DFT results

Within r2SCAN+rVV10, a shorted capacitor of tetragonal (P4mm) PbTiO3 (001) between Ni-ended NiAl(001) electrodes (16 cation planes thick, ending in TiO2 below and PbO above, CsCl-type NiAl strained to fit the film, abrupt single-domain model, polarized toward the top interface, planes counted from the interface that the polarization points away from) (remark: not checked against measurements) is found to have an out-of-plane polar cation-anion offset in cation plane 13 of 0.31 Å, an out-of-plane polar cation-anion offset in cation plane 14 of 0.42 Å, an out-of-plane polar cation-anion offset in cation plane 15 of 0.33 Å and an out-of-plane polar cation-anion offset in cation plane 16 of 0.37 Å.

Within r2SCAN+rVV10, a tetragonal-phase (P4mm) BaTiO3 (001) capacitor with a SrO-ended SrRuO3(001) lower electrode and an Al(001) upper electrode, shorted (17 cation planes thick, ending in TiO2, cubic perovskite SrRuO3 and fcc Al strained to fit the film, abrupt single-domain model, polarized away from the top interface, reached by spontaneous reversal from the opposite polarity, planes counted from the interface that the polarization points away from) (remark: not checked against measurements; an electrode reconstructed) is found to have an out-of-plane polar cation-anion offset in cation plane 13 of 0.15 Å, an out-of-plane polar cation-anion offset in cation plane 14 of 0.14 Å, an out-of-plane polar cation-anion offset in cation plane 15 of 0.15 Å, an out-of-plane polar cation-anion offset in cation plane 16 of 0.14 Å and an out-of-plane polar cation-anion offset in cation plane 17 of 0.11 Å.